## Pd5Cu4 [I4/mmm]
r²SCAN results
lattice constant a: 8.114 Å
cell parameter along the c axis: 3.693 Å

## C15 NbCr2 [Fd-3m], Mg substituting for Nb, 1 in 8
r²SCAN results
lattice constant a: 6.905 Å
average distance from the impurity site to the 16 nearest atoms: 2.879 Å
relative variation of the volume per atom: -0.363 %